Task: estimate the HSE06 on r²SCAN+rVV10 geometries result for polar orthorhombic (Pca21) HfO2 with Sc on 12.5% of the cation sites and compensating vacancies on 3.12% of the O sites ((001) film at +2% biaxial strain, one quasi-random Hf28Sc4O62 cell, uniform polarization reversal with oxygen crossing the cation planes, through Pbcm) (remark: includes an atom's hop to another site).
Answer: calculated bandgap (at the transition state) 4.98 eV

Q: What does r2SCAN give for a nearest-neighbor Hᵢ–Sn_Hf pair in monoclinic hafnium(IV) oxide (total spin moment of 1 μB in the 0 charge state and 0 μB in the -1 charge state, with a metastable structure in the -1 charge state) (remark: one charge is never the lowest (negative U); the host also self-traps holes; such values missed their lab check)?
A: The emission bandwidth at 0 K for hole capture by a center of charge -1 is 0.57 eV.

Q: What does LAK on r²SCAN geometries give for 4H-SiC:Tl (P63mc, [Tl] = 1.3×10²¹ cm⁻³, 2.78% of Si sites) (neutral dopants periodically arranged on hexagonal sites (4 C neighbors, symmetry 3m), undoped lattice constants from r2SCAN, SOC omitted) (remark: not checked against measurements; another form is close in energy, and other methods may prefer it; the valence band edge is ill-defined)?
A: The ΔE on doping, lowest split VBM level (majority spin) is -0.250 eV, the spectral weight of the lowest level of the split valence band edge (majority spin) is 49 %, the ΔE on doping, 2nd-lowest split VBM level (majority spin) is 0.266 eV and the spectral weight of the 2nd-lowest sublevel of the split VB edge for majority spin is 46 %.

Task: estimate the G0W0@ωB97X-D3(BJ)//ωB97X-D3(BJ) result for gaseous GeCl3(NC4H8) (name: trichloro(pyrrolidino)germane).
Answer: ionisation energy of occupied level 1, counted from the highest, degenerate levels grouped 9.4 eV, ionisation energy of occupied level 2, counted from the highest, degenerate levels grouped 11.8 eV, ionisation energy of occupied level 3, counted from the highest, degenerate levels grouped 12.0 eV, ionisation energy of occupied level 4, counted from the highest, degenerate levels grouped 12.0 eV, ionisation energy of occupied level 5, counted from the highest, degenerate levels grouped 12.1 eV and ionisation energy of occupied level 6, counted from the highest, degenerate levels grouped 12.4 eV

Task: estimate the r²SCAN+rVV10 result for the etch step CF4(g) → CF3 (on 1 Au) + F (on 3 Au) (CF4 breaking its C-F bond) on bare Au(111) (1.16 nm² cell).
Answer: fluorine-carbon distance in the transition-state geometry, for the bond that breaks 2.25 angstrom and ω_imag at the TS, lower bound on its absolute value 191 cm^-1

Task: estimate the r²SCAN ΔSCF result for B on Be's site next to interstitial H in wurtzite BeO (P63mc) (charge 0, atom: B with 1 H at 1.14 Å and 3 O at 1.51 to 1.52 Å, part of the defect) (remark: such values missed their lab check, which had only other elements).
Answer: B 1s core-level shift with respect to B_Be in the +1 charge state -2.35 eV, B 1s initial-state CLS vs. B_Be (q = +1) -1.99 eV and B 1s XPS shift due to final-state effects (referenced to boron substituting for beryllium in the +1 charge state) -0.36 eV

Q: What does DD-r²SCAN give for Au on Zn's site in zinc-blende ZnS (F-43m) (in its lowest form at each charge) (remark: the spin is unsure; not checked against measurements)?
A: The relaxation volume for q = +1, EF at the VBM is 7.5 Å^3, the defect relaxation volume in charge state +1 at EF = E_CBM is 17.4 Å^3, the minimum dE_f/dε over defect orientations for biaxial tensile strain in the (001) plane, q = +1, EF at the VBM is -66 meV/%, the upper bound over defect orientations of the formation energy change per unit tensile biaxial strain in the (001) plane, charge +1, Fermi level at VBM is -12 meV/%, the lowest slope of formation energy vs. tensile strain among defect orientations, uniaxial stress along [110], charge +1, Fermi level at the valence band maximum is -64 meV/% and the max. dE_f/dε over orientations (uniaxial stress ∥ [110], tensile ε > 0, q = +1, EF = E_VBM) is -3 meV/%.

Task: estimate the RPBE on rescaled r²SCAN geometries result for cleavage through a sheet of Ta on Cu sites in the (100) plane of Cu (copper) (Fm-3m, #225) (3.92 Ta atoms/nm² (1 per 4 primitive surface cells), charge-neutral supercell, cleaved between atomic layers 1.79 Å apart) (remark: the same calculation in r2SCAN missed its lab check).
Answer: segregation energy per Ta atom from the bulk to the relaxed fracture surface (negative for an embrittler) 0.76 eV and change in relaxed work of separation ΔW_sep/W_sep,0 relative to the pure crystal 18.1 %

Q: What does DD-RSH-CAM give for interstitial Zn in ferroelectric LiTaO3 (R3c) (remark: a lower state may be missing; the guest may have taken a host atom's site; this method missed its lab check)?
A: The (2+/+) thermodynamic transition level below the conduction band edge is 0.62 eV.

Q: What does r²SCAN+rVV10 give for a bilayer of GaSe-type GaInS2 (S-Ga-In-S from the bottom) on ZrS2 with its upper layer shifted 1/6 of the cell's long diagonal from AbC CaaC stacking (bottom-to-top lettering, capital letters mark anions, one common strained lattice for all layers, AbC AbbA registry at 1/3) (remark: not checked against measurements)?
A: The energy relative to AbC AbbA stacking is 47.84 meV per unit cell, the interlayer spacing d (between the facing atomic planes) is 3.417 angstrom and the electrostatic potential of the top vacuum region relative to the bottom one is -328.8 mV.

Task: estimate the r2SCAN result for S_As in ordered In₀.₂₅Al₀.₇₅As (P-43m, #215) (ordered alloy).
Answer: Q_Bader(S), q = +1 -1.52 e and Q_Bader(S), q = -1 -1.58 e

Task: estimate the r²SCAN+rVV10 result for a neutral Pb atom on Si's site in clean Si(001)-2×1, strained by −3.0% in its plane (2.22 nm² cell).
Answer: bond-averaged d(Pb–host) for Pb in the surface atomic layer 2.75 angstrom, mean Pb–host bond distance with Pb in the 2nd atomic layer 2.71 angstrom, average Pb–host bond length, third atomic layer, between dimer rows 2.58 angstrom, average Pb–host bond length, third atomic layer, beneath a dimer row 2.78 angstrom, mean Pb–host bond length at a layer-4 site between the dimer rows 2.58 angstrom and mean Pb–host bond length in the fourth atomic layer (under a dimer row) 2.56 angstrom

Task: estimate the B3LYP-D4/C-PCM result for the first intermediate on the reaction profile for Ge-O bond breaking in water with H₃PO₄ as the etchant (GeO represented by the Ge(OH)-OGeOH cluster) (3 further explicit waters, etchant at 1 mol/L, associative path; at this point: adduct).
Answer: distance between the central Ge and the leaving O 1.899 angstrom

Q: What does ωB97M-V/SMD//B3LYP-D4 give for the cleavage of the Ga–As bond by HF in water for the Ga(OH)₂(H₂O)-AsH₂ cluster model of GaAs (etchant at 1 mol/L, no additional explicit waters, path with prior binding of the new group to the metal) (remark: this method missed its lab check; the change with temperature is unreliable; the metal has fewer neighbors than in many solids, so may react far more easily than its film; the metal may hold too few waters; ωB97M-V's barriers on metals are below measured ones)?
A: The Gibbs free energy barrier at 80 °C (largest rise from the reactants or any preceding minimum) is 88.7 kJ mol⁻¹ and the common logarithm of the transition-state theory (TST) rate per bond per second in 1 molar etchant at 80 °C is -0.3.

Task: estimate the HSE06 result for a nearest-neighbor Li_Zn–Ag_Zn pair in zincite (zinc monoxide) (charge -1, spin 1/2, about Cs symmetry, nucleus: Li with 4 O at 1.92 to 2.09 Å, part of the defect, 2.87 Å from the atom with the most spin).
Answer: ⁷Li isotropic hyperfine coupling constant -1.25 MHz, anisotropic ⁷Li hyperfine constant b (A∥ = a + 2b) 1.05 MHz, quadrupole coupling constant χ(⁷Li) -0.10 MHz and spin density integrated over the atom's Voronoi cell 0.002 electrons

Q: What does r²SCAN on HSE06 geometries give for Y_Sn in rutile tin(IV) oxide (charge 0, spin 1/2, about Cs symmetry, nucleus: Sn with 6 O at 2.06 to 2.08 Å, 3.63 Å from the atom with the most spin)?
A: The spin density integrated over the atom's Voronoi cell is -0.001 electrons.